Relaxed structures from a DFT study of these cases:
- W on Ga's site with added F near the interface of amorphous HfO2 on amorphous InGaZnO4
- W on Ga's site near the interface of amorphous HfO2 on amorphous InGaZnO4

They can include metastable forms and reference structures, such as a clean host or a free molecule. Learned potentials proposed many of the starting structures, and made any amorphous part.

A periodic cell (Ga19Hf40In20O160WZn20, charge +3), relaxed in r2SCAN:
260
Lattice="11 0 0 0 11 0 0 0 26.3517" pbc="T T T"
O 7.915 1.035 0.061
O 6.079 8.401 0.121
In 1.737 9.291 0.282
O 5.189 0.111 0.514
O 4.437 5.712 0.461
Ga 0.859 4.354 0.728
O 3.466 8.253 0.702
In 9.544 2.173 0.92
O 10.344 5.582 0.866
Zn 5.243 2.061 1.035
O 0.209 7.946 1.139
O 7.631 9.784 1.535
Zn 6.992 7.515 1.62
O 7.191 5.442 1.681
In 1.874 1.054 1.921
In 4.853 9.579 1.861
In 9.695 9.565 1.882
O 0.742 10.291 1.861
O 0.75 2.863 1.993
O 1.842 5.389 1.988
Zn 7.273 0.606 2.067
O 3.652 2.172 2.206
Ga 9 5.523 2.239
In 3.652 6.603 2.24
O 8.792 7.469 2.328
O 6.633 2.434 2.377
Ga 0.668 6.79 2.513
O 9.267 0.847 2.632
O 9.219 3.671 2.655
O 5.378 7.756 2.797
O 3.198 10.461 2.836
Zn 2.932 3.783 2.908
Zn 6.192 4.236 2.886
O 2.002 7.841 3.163
O 5.843 10.874 3.405
O 4.504 4.888 3.466
Ga 1.607 9.637 3.574
Zn 4.228 0.956 3.715
O 10.458 5.945 3.65
In 0.099 3.865 3.789
Zn 8.119 2.485 3.853
O 10.341 9.305 3.945
O 1.209 0.664 4.069
In 9.128 7.625 4.542
In 10.174 0.417 4.564
O 1.986 4.041 4.604
O 7.66 6.019 4.571
In 5.824 7.202 4.759
Ga 6.82 10.408 4.86
O 6.766 3.315 5.043
O 3.726 6.848 4.956
O 7.296 8.688 5.029
O 8.137 0.743 5.19
O 10.21 2.683 5.211
O 3.726 1.767 5.391
O 2.074 9.488 5.423
In 3.655 4.829 5.537
Ga 7.272 4.834 5.928
Zn 5.413 2.224 6.045
In 1.994 0.675 6.051
Ga 3.006 8.057 6.085
O 5.932 0.146 6.33
O 5.628 5.589 6.379
O 10.949 10.769 6.439
O 9.917 7.553 6.507
O 4.729 8.538 6.749
Zn 0.4 8.828 6.717
Ga 10.678 3.14 6.933
Ga 7.694 1.079 7.025
O 8.365 4.933 7.415
O 1.835 7.482 7.355
Ga 4.775 10.242 7.444
O 0.09 4.825 7.549
O 1.017 1.97 7.571
O 3.293 4.481 7.588
Ga 9.764 6.154 7.638
O 9.206 2.225 7.706
O 6.443 2.338 7.702
Zn 5.543 7.032 7.692
O 3.041 10.772 7.729
O 8.37 10.671 7.984
Zn 1.79 5.699 8.101
In 10.346 0.431 8.318
O 7.178 7.323 8.644
O 0.5 9.565 8.79
In 7.916 3.451 8.917
Zn 2.183 2.302 9.023
Ga 4.523 4.443 9.008
In 7.371 9.291 9.123
O 5.582 10.463 9.075
O 4.558 6.349 9.249
Ga 2.266 10.016 9.268
O 10.117 6.783 9.425
Zn 5.53 1.429 9.498
O 4.012 2.745 9.58
O 6.236 4.498 9.897
Ga 10.561 8.534 9.994
O 2.075 5.864 10.125
O 3.491 8.89 10.064
O 2.176 0.52 10.288
O 10.107 0.971 10.271
O 7.232 1.949 10.256
In 6.407 6.58 10.51
Ga 3.361 7.109 10.495
O 8.98 9.32 10.509
O 8.922 4.027 10.735
O 1.405 2.9 10.774
Ga 9.609 5.729 10.887
O 6.326 8.732 11.016
Ga 4.835 9.924 11.108
In 8.412 0.64 11.328
O 0.926 8.448 11.261
O 4.984 0.751 11.351
Zn 0.67 1.05 11.352
Ga 1.666 4.588 11.403
In 3.365 1.967 11.652
Zn 6.945 3.374 11.654
O 8.194 6.59 11.69
O 4.597 6.692 11.925
O 10.983 5.164 11.985
O 3.318 4.07 12.171
In 8.129 8.657 12.459
In 9.849 3.249 12.633
O 4.101 9.454 12.742
O 7.444 10.617 12.846
O 8.007 2.149 12.873
O 10.153 9.478 12.863
O 10.718 1.374 13
Ga 4.514 5.159 12.955
O 6.247 4.462 13.117
W 0.669 8.284 13.094
O 1.748 6.763 13.207
O 2.461 1.084 13.321
Zn 5.213 8.108 13.429
O 10.315 7.228 13.679
O 0.898 3.677 13.769
Zn 7.752 5.936 13.838
O 7.001 7.686 13.901
O 9.269 4.687 14.03
Zn 10.005 10.893 14.049
Zn 3.258 10.404 14.108
Hf 0.381 5.539 14.261
Hf 7.019 0.936 14.407
O 1.495 9.186 14.418
Hf 1.203 1.908 14.641
O 5.22 2.013 14.688
O 4.449 5.322 14.793
Hf 5.921 3.852 15.307
O 4.473 8.223 15.281
O 8.542 10.973 15.319
O 0.334 0.198 15.561
O 10.317 2.471 15.627
O 7.622 2.625 15.587
O 5.84 10.758 15.707
O 1.81 5.808 15.766
O 7.268 5.28 15.894
O 2.473 2.527 16.039
O 10.265 5.857 15.961
O 3.064 10.828 15.991
Hf 9.154 4.105 16.099
Hf 3.698 6.651 16.155
Hf 4.429 1.282 16.526
Hf 9.629 0.906 16.699
Hf 5.858 8.962 16.675
Hf 1.329 9.785 16.799
O 7.6 8.115 16.944
O 4.949 3.463 16.965
O 10.839 8.226 17.112
O 2.463 7.949 17.236
Hf 0.614 6.34 17.398
O 0.146 4.113 17.472
O 5.171 6.984 17.46
Hf 2.002 3.354 17.808
O 8.63 4.607 17.935
Hf 7.141 6.04 17.919
O 10.62 10.602 17.89
O 5.815 1.195 18.03
Hf 9.148 8.771 18.18
O 9.356 1.986 18.338
O 3.468 2.02 18.401
O 2.299 10.305 18.421
O 8.144 10.535 18.43
O 2.284 5.296 18.459
O 5.214 9.542 18.5
O 1.037 2.114 19.018
O 6.104 4.876 19.049
Hf 5.333 3.03 19.096
Hf 3.434 8.497 19.109
O 8.306 7.148 19.169
Hf 10.119 3.731 19.265
O 10.738 6.016 19.266
Hf 9.765 0.427 19.744
O 1.513 7.94 19.727
Hf 6.37 0.151 19.775
Hf 2.613 0.775 19.842
O 9.957 9.094 20.018
O 6.934 2.319 20.145
O 3.837 6.883 20.258
Hf 1.612 5.956 20.378
O 4.657 1.157 20.455
O 8.777 4.654 20.47
O 0.622 0.138 20.709
O 0.634 4.135 20.732
O 3.227 9.827 20.655
O 9.795 2.218 20.812
O 4.364 3.781 20.763
O 8.153 0.09 20.925
Hf 9.343 6.532 20.917
Hf 0.677 9.131 21.208
O 6.023 9.804 21.446
O 2.394 1.989 21.499
Hf 7.633 3.468 21.672
Hf 4.564 5.612 21.764
O 0.185 7.014 21.755
O 8.025 7.757 21.837
Hf 0.502 2.358 21.893
O 6.543 5.186 22.093
O 2.47 5.793 22.176
Hf 4.234 2.299 22.37
Hf 4.22 9.303 22.42
Hf 7.947 9.693 22.406
O 2.142 8.659 22.624
O 10.116 9.501 22.628
O 8.963 5.547 22.818
O 4.097 0.232 22.926
O 6.245 2.414 22.873
O 5.045 7.37 22.931
O 8.759 2.87 23.267
O 4.176 4.229 23.261
O 0.616 0.843 23.472
Hf 7.268 6.663 23.485
Hf 1.537 6.951 23.54
O 0.463 3.438 23.558
O 8.528 0.065 24.01
O 7.21 8.705 24.082
O 3.311 2.108 24.364
Hf 9.699 4.402 24.374
Hf 10.42 10.443 24.433
O 6.141 0.309 24.606
Hf 7.36 1.976 24.588
O 0.085 6.02 24.625
O 4.011 9.27 24.577
O 5.884 5.843 24.822
O 2.979 6.344 24.759
O 0.624 8.631 24.921
Hf 4.149 0.268 24.988
Hf 1.223 2.055 25.027
Hf 4.006 4.334 25.248
O 8.489 6.32 25.198
Hf 4.612 7.413 25.377
O 8.24 3.598 25.623
O 5.583 3.081 25.761
Hf 7.29 10.005 25.79
O 10.751 3.322 25.932
Hf 10.134 7.266 25.886
O 9.294 9.235 25.903
O 10.813 0.796 25.951
O 2.265 3.696 26.047
O 2.381 0.371 26.152
Zn 6.864 4.853 26.224

A periodic cell (Ga19Hf40In20O160WZn20, charge +3), relaxed in HSE06:
260
Lattice="11 0 0 0 11 0 0 0 26.3517" pbc="T T T"
O 7.977 1.095 0.055
O 6.087 8.444 0.132
In 1.725 9.322 0.301
O 5.204 0.145 0.546
O 4.389 5.787 0.458
Ga 0.811 4.343 0.73
O 3.456 8.306 0.706
O 10.341 5.599 0.854
In 9.634 2.094 0.98
Zn 5.214 2.088 1.079
O 0.183 7.964 1.145
O 7.69 9.82 1.508
O 7.19 5.424 1.644
Zn 6.966 7.475 1.601
In 9.701 9.518 1.909
In 4.859 9.593 1.86
O 0.732 10.295 1.888
In 1.881 1.044 1.952
O 0.713 2.831 1.987
O 1.821 5.377 1.982
Zn 7.27 0.622 2.053
Ga 8.992 5.513 2.221
In 3.626 6.631 2.237
O 3.62 2.171 2.253
O 8.762 7.453 2.333
O 6.601 2.425 2.437
Ga 0.649 6.781 2.496
O 9.247 0.875 2.704
O 9.223 3.678 2.657
O 5.362 7.762 2.787
O 3.204 10.452 2.845
Zn 2.931 3.811 2.902
Zn 6.199 4.249 2.888
O 1.986 7.836 3.136
O 5.86 10.849 3.417
O 4.503 4.911 3.461
O 10.451 5.938 3.637
Ga 1.627 9.63 3.584
Zn 4.242 0.941 3.73
In 0.089 3.863 3.799
Zn 8.13 2.472 3.868
O 10.294 9.284 3.959
O 1.205 0.627 4.101
O 7.641 5.991 4.546
In 9.098 7.597 4.537
In 10.174 0.381 4.595
O 1.98 4.048 4.593
In 5.805 7.188 4.741
O 3.707 6.864 4.95
Ga 6.828 10.382 4.876
O 7.273 8.652 5.03
O 6.782 3.286 5.088
O 10.22 2.659 5.211
O 8.154 0.681 5.253
O 3.736 1.704 5.42
O 2.051 9.456 5.432
In 3.64 4.857 5.519
Ga 7.253 4.834 5.923
In 1.999 0.644 6.071
Zn 5.421 2.189 6.068
Ga 2.994 8.045 6.11
O 5.625 5.625 6.343
O 5.954 0.096 6.363
O 9.899 7.506 6.488
O 10.944 10.739 6.471
Zn 0.375 8.789 6.719
O 4.706 8.516 6.77
Ga 10.662 3.081 6.941
Ga 7.695 1.018 7.072
O 8.326 4.93 7.428
O 1.813 7.439 7.354
O 3.316 4.484 7.547
O 0.068 4.778 7.509
Ga 4.792 10.204 7.473
O 1.006 1.929 7.591
Ga 9.764 6.109 7.618
O 9.194 2.193 7.739
O 6.44 2.278 7.728
Zn 5.496 7.005 7.719
O 3.053 10.738 7.726
Zn 1.77 5.633 8.068
O 8.381 10.65 8.094
In 10.362 0.398 8.35
O 7.105 7.334 8.717
O 0.508 9.531 8.82
In 7.864 3.44 8.901
Zn 2.08 2.216 9.132
Ga 4.409 4.438 9.069
O 5.599 10.435 9.102
In 7.413 9.264 9.212
O 4.501 6.339 9.282
Ga 2.277 9.982 9.251
O 10.12 6.729 9.399
Zn 5.497 1.409 9.513
O 3.955 2.711 9.593
O 6.173 4.467 9.913
Ga 10.692 8.428 10.045
O 3.525 8.852 10.002
O 2.146 5.654 10.082
O 2.19 0.453 10.314
O 10.169 0.916 10.3
O 7.208 1.938 10.255
In 6.306 6.548 10.519
Ga 3.207 7.097 10.512
O 9.087 9.152 10.613
O 8.912 4.004 10.706
O 1.372 2.807 10.887
Ga 9.567 5.714 10.851
O 1.167 8.129 11.148
O 6.317 8.776 11.079
Ga 4.764 9.907 11.083
In 8.451 0.723 11.304
O 4.983 0.715 11.398
Ga 1.644 4.51 11.45
Zn 0.674 0.748 11.514
Zn 6.876 3.385 11.639
In 3.343 1.93 11.659
O 8.121 6.518 11.666
O 4.537 6.681 11.921
O 10.961 5.209 11.963
O 3.327 4.019 12.189
In 8.039 8.564 12.39
In 9.816 3.303 12.596
O 0.138 9.968 12.566
O 3.961 9.415 12.703
O 7.933 2.164 12.855
O 8.018 10.567 12.946
Ga 4.458 5.157 12.975
O 10.666 1.51 13.052
O 6.209 4.481 13.124
W 0.939 8.367 13.067
O 1.867 6.739 13.168
O 2.436 1.065 13.323
Zn 5.12 8.086 13.408
O 10.416 7.572 13.529
O 0.952 3.806 13.783
Zn 7.66 5.907 13.826
O 6.942 7.684 13.868
Zn 9.997 10.842 13.908
O 9.28 4.754 13.983
Zn 3.272 10.429 14.142
Hf 0.373 5.645 14.19
Hf 7.132 0.989 14.469
Hf 1.189 1.982 14.599
O 1.648 9.007 14.606
O 5.292 2.007 14.706
O 4.445 5.317 14.813
Hf 5.922 3.862 15.308
O 4.499 8.243 15.28
O 8.645 10.99 15.361
O 0.418 0.217 15.523
O 10.373 2.53 15.619
O 7.673 2.643 15.573
O 1.802 5.885 15.72
O 5.926 10.763 15.684
O 7.29 5.277 15.87
O 10.274 5.927 15.89
O 2.494 2.518 16.016
O 3.157 10.817 16.028
Hf 9.203 4.159 16.07
Hf 3.7 6.686 16.151
Hf 4.475 1.288 16.54
Hf 9.758 0.936 16.672
Hf 5.887 8.973 16.671
Hf 1.376 9.786 16.783
O 7.632 8.131 16.941
O 4.975 3.452 16.962
O 10.87 8.241 17.12
O 2.503 7.956 17.275
O 0.167 4.162 17.431
Hf 0.628 6.351 17.367
O 5.222 6.974 17.411
Hf 2.03 3.364 17.77
O 8.674 4.639 17.896
Hf 7.167 6.055 17.905
O 10.656 10.604 17.883
O 5.842 1.198 18.047
Hf 9.173 8.79 18.182
O 9.392 1.99 18.309
O 3.496 2.05 18.399
O 2.295 5.309 18.418
O 2.335 10.317 18.426
O 5.234 9.532 18.49
O 8.155 10.526 18.483
O 1.064 2.14 18.968
O 6.144 4.872 19.015
Hf 5.357 3.037 19.107
Hf 3.451 8.529 19.125
Hf 10.156 3.737 19.241
O 8.333 7.162 19.162
O 10.77 6.036 19.255
Hf 9.784 0.437 19.732
O 1.534 7.968 19.744
Hf 6.412 0.175 19.797
Hf 2.636 0.798 19.837
O 9.977 9.124 20.021
O 6.954 2.341 20.166
O 3.828 6.869 20.235
O 8.801 4.656 20.428
Hf 1.634 5.978 20.353
O 4.676 1.185 20.456
O 0.652 0.158 20.696
O 0.655 4.148 20.716
O 3.258 9.858 20.668
O 9.859 2.227 20.76
O 4.405 3.803 20.772
O 8.188 0.121 20.949
Hf 9.362 6.529 20.897
Hf 0.693 9.154 21.203
O 6.057 9.828 21.446
O 2.414 2.01 21.498
Hf 7.651 3.526 21.677
O 0.195 7.029 21.742
Hf 4.556 5.638 21.778
O 8.064 7.758 21.844
Hf 0.518 2.377 21.894
O 6.537 5.225 22.087
O 2.468 5.809 22.164
Hf 4.258 2.326 22.377
Hf 4.246 9.343 22.433
Hf 7.98 9.691 22.393
O 2.157 8.687 22.625
O 10.143 9.509 22.634
O 8.937 5.505 22.776
O 4.15 0.274 22.947
O 6.284 2.462 22.897
O 5.051 7.409 22.898
O 8.856 2.832 23.177
O 4.177 4.245 23.268
O 0.625 0.859 23.474
Hf 7.263 6.685 23.483
Hf 1.542 6.976 23.516
O 0.495 3.449 23.569
O 8.557 0.074 24.005
O 7.211 8.739 24.067
Hf 9.708 4.412 24.329
O 3.304 2.123 24.376
Hf 10.455 10.438 24.43
Hf 7.479 1.939 24.512
O 6.171 0.354 24.645
O 0.093 6.033 24.598
O 4.038 9.313 24.578
O 2.984 6.389 24.737
O 5.874 5.912 24.831
O 0.65 8.648 24.932
Hf 4.176 0.305 25.01
Hf 1.228 2.066 25.028
O 8.518 6.377 25.142
Hf 3.949 4.388 25.253
O 8.151 3.666 25.424
Hf 4.605 7.455 25.397
Hf 7.324 10.022 25.787
O 5.47 3.195 25.882
O 10.687 3.304 25.935
Hf 10.146 7.278 25.859
O 9.311 9.238 25.867
O 10.856 0.773 25.959
O 2.214 3.723 26.041
O 2.405 0.379 26.18
Zn 6.788 4.8 26.206

A periodic cell (Ga19Hf40In20O160WZn20, charge +3), relaxed in HSE06:
260
Lattice="11 0 0 0 11 0 0 0 26.3517" pbc="T T T"
O 7.962 1.077 0.056
O 6.08 8.434 0.126
In 1.721 9.313 0.295
O 5.192 0.137 0.541
O 4.394 5.768 0.46
Ga 0.821 4.343 0.73
O 3.45 8.292 0.705
O 10.343 5.596 0.859
In 9.613 2.108 0.964
Zn 5.212 2.082 1.071
O 0.181 7.962 1.143
O 7.676 9.806 1.509
Zn 6.97 7.482 1.601
O 7.185 5.424 1.66
In 1.874 1.045 1.944
In 9.695 9.528 1.903
In 4.851 9.588 1.857
O 0.731 10.292 1.879
Zn 7.266 0.614 2.05
O 0.72 2.838 1.989
O 1.822 5.379 1.983
O 3.619 2.17 2.246
Ga 8.99 5.513 2.223
In 3.625 6.625 2.235
O 8.764 7.454 2.335
O 6.603 2.424 2.422
Ga 0.646 6.78 2.495
O 9.254 0.859 2.673
O 9.22 3.672 2.651
O 5.36 7.76 2.78
O 3.196 10.451 2.837
Zn 2.929 3.804 2.912
Zn 6.191 4.243 2.903
O 1.982 7.832 3.141
O 5.849 10.85 3.407
O 4.495 4.915 3.467
O 10.447 5.937 3.637
Ga 1.618 9.629 3.573
Zn 4.23 0.937 3.727
In 0.09 3.866 3.792
Zn 8.12 2.476 3.854
O 10.297 9.291 3.954
O 1.197 0.64 4.082
In 9.102 7.607 4.541
In 10.168 0.395 4.577
O 1.976 4.059 4.601
O 7.643 6.006 4.561
In 5.814 7.19 4.73
Ga 6.819 10.395 4.867
O 3.722 6.881 4.952
O 7.271 8.668 5.025
O 6.767 3.31 5.06
O 8.138 0.718 5.208
O 10.222 2.679 5.211
O 3.724 1.713 5.414
O 2.058 9.477 5.418
In 3.627 4.879 5.526
Ga 7.257 4.837 5.93
Zn 5.412 2.211 6.046
In 1.983 0.654 6.056
Ga 3.002 8.07 6.1
O 5.934 0.129 6.336
O 5.62 5.614 6.352
O 10.939 10.756 6.448
O 9.903 7.519 6.492
Zn 0.379 8.805 6.712
O 4.707 8.544 6.771
Ga 10.676 3.119 6.937
Ga 7.69 1.065 7.032
O 1.82 7.466 7.337
O 8.347 4.925 7.418
Ga 4.765 10.245 7.449
O 0.079 4.807 7.548
O 1.012 1.95 7.567
O 3.311 4.511 7.566
Ga 9.757 6.131 7.635
O 9.204 2.216 7.715
O 6.447 2.321 7.706
Zn 5.533 7.034 7.688
O 3.025 10.748 7.731
O 8.36 10.664 7.997
Zn 1.781 5.691 8.102
In 10.329 0.411 8.318
O 7.156 7.34 8.65
O 0.486 9.551 8.795
In 7.907 3.44 8.915
Zn 2.177 2.267 9.028
Ga 4.518 4.447 9.002
In 7.355 9.295 9.131
O 5.573 10.46 9.076
O 4.558 6.347 9.257
Ga 2.249 10.005 9.273
O 10.102 6.762 9.421
Zn 5.521 1.432 9.505
O 4.001 2.757 9.569
O 6.236 4.505 9.879
Ga 10.539 8.517 9.986
O 2.084 5.857 10.128
O 3.464 8.886 10.09
O 2.159 0.514 10.281
O 10.091 0.934 10.269
O 7.222 1.955 10.262
In 6.407 6.582 10.499
Ga 3.369 7.101 10.502
O 8.963 9.298 10.5
O 8.916 4.014 10.738
O 1.412 2.894 10.776
Ga 9.597 5.714 10.889
O 6.311 8.732 11.013
Ga 4.822 9.923 11.11
In 8.403 0.665 11.333
O 4.947 0.753 11.336
Zn 0.653 1.058 11.344
O 0.887 8.435 11.263
Ga 1.662 4.584 11.399
In 3.349 1.973 11.648
Zn 6.959 3.393 11.654
O 8.184 6.586 11.674
O 4.599 6.679 11.927
O 10.977 5.147 11.979
O 3.308 4.068 12.178
In 8.113 8.666 12.438
In 9.846 3.251 12.653
O 4.126 9.467 12.754
O 7.45 10.63 12.833
O 8.012 2.154 12.874
O 10.131 9.458 12.864
O 10.716 1.383 13.003
Ga 4.508 5.152 12.961
O 6.235 4.455 13.126
W 0.647 8.275 13.087
O 1.729 6.768 13.193
O 2.453 1.099 13.314
Zn 5.214 8.104 13.435
O 10.314 7.222 13.691
O 0.892 3.678 13.779
Zn 7.757 5.948 13.849
O 7.015 7.698 13.883
O 9.271 4.688 14.031
Zn 10.02 10.883 14.044
Zn 3.243 10.419 14.091
Hf 0.385 5.54 14.26
Hf 7.026 0.933 14.411
O 1.482 9.191 14.378
Hf 1.198 1.909 14.645
O 5.229 2.003 14.698
O 4.45 5.319 14.799
Hf 5.922 3.845 15.305
O 4.498 8.212 15.294
O 8.553 10.981 15.312
O 0.343 0.192 15.564
O 10.316 2.459 15.629
O 7.62 2.627 15.577
O 5.854 10.761 15.722
O 1.818 5.836 15.755
O 7.273 5.27 15.895
O 2.472 2.513 16.047
O 10.277 5.837 15.96
O 3.071 10.827 15.986
Hf 9.153 4.093 16.092
Hf 3.712 6.652 16.167
Hf 4.442 1.277 16.537
Hf 9.643 0.886 16.703
Hf 5.877 8.958 16.683
Hf 1.356 9.785 16.807
O 4.954 3.442 16.962
O 7.62 8.114 16.954
O 10.862 8.218 17.115
O 2.493 7.96 17.244
Hf 0.619 6.321 17.391
O 0.17 4.107 17.474
O 5.199 6.982 17.457
Hf 2.021 3.345 17.812
O 8.655 4.609 17.926
Hf 7.164 6.037 17.916
O 10.65 10.593 17.89
O 5.83 1.194 18.047
Hf 9.174 8.768 18.181
O 9.384 1.981 18.327
O 3.489 2.02 18.41
O 2.291 5.298 18.443
O 2.329 10.304 18.428
O 8.183 10.54 18.413
O 5.231 9.535 18.504
O 1.068 2.108 19.019
O 6.126 4.864 19.025
Hf 5.348 3.027 19.104
Hf 3.448 8.503 19.119
O 8.33 7.148 19.171
Hf 10.14 3.722 19.261
O 10.758 6.019 19.268
Hf 9.79 0.421 19.738
O 1.527 7.951 19.733
Hf 6.386 0.164 19.785
Hf 2.631 0.778 19.853
O 9.969 9.112 20.018
O 6.944 2.329 20.165
O 3.821 6.861 20.248
Hf 1.625 5.964 20.369
O 4.675 1.166 20.465
O 8.795 4.647 20.456
O 0.65 0.134 20.709
O 0.65 4.136 20.727
O 3.256 9.832 20.662
O 9.846 2.206 20.781
O 4.395 3.788 20.776
O 8.171 0.087 20.913
Hf 9.352 6.522 20.911
Hf 0.687 9.133 21.206
O 2.413 1.992 21.509
O 6.044 9.818 21.452
Hf 7.63 3.508 21.679
O 0.191 7.02 21.748
Hf 4.553 5.624 21.782
O 8.048 7.754 21.844
Hf 0.518 2.365 21.894
O 6.533 5.215 22.094
O 2.464 5.798 22.175
Hf 4.251 2.312 22.383
Hf 4.238 9.327 22.433
Hf 7.964 9.688 22.392
O 2.149 8.672 22.624
O 10.131 9.504 22.63
O 8.938 5.522 22.797
O 4.134 0.256 22.946
O 6.269 2.445 22.899
O 5.045 7.394 22.91
O 8.823 2.843 23.197
O 4.173 4.235 23.271
O 0.621 0.851 23.475
Hf 7.259 6.679 23.49
Hf 1.538 6.965 23.528
O 0.48 3.438 23.568
O 8.544 0.075 23.999
O 7.208 8.73 24.069
Hf 9.702 4.404 24.34
O 3.304 2.113 24.378
Hf 10.441 10.437 24.427
Hf 7.449 1.944 24.533
O 6.16 0.34 24.641
O 0.086 6.027 24.606
O 4.026 9.297 24.579
O 2.979 6.374 24.746
O 5.872 5.893 24.833
O 0.64 8.641 24.929
Hf 4.165 0.289 25.007
Hf 1.224 2.06 25.029
O 8.504 6.367 25.163
Hf 3.96 4.373 25.256
Hf 4.601 7.442 25.396
O 8.17 3.648 25.472
Hf 7.314 10.014 25.785
O 5.495 3.168 25.857
O 10.699 3.306 25.937
Hf 10.139 7.274 25.866
O 9.305 9.236 25.869
O 10.841 0.777 25.953
O 2.222 3.713 26.041
O 2.393 0.373 26.175
Zn 6.799 4.803 26.217
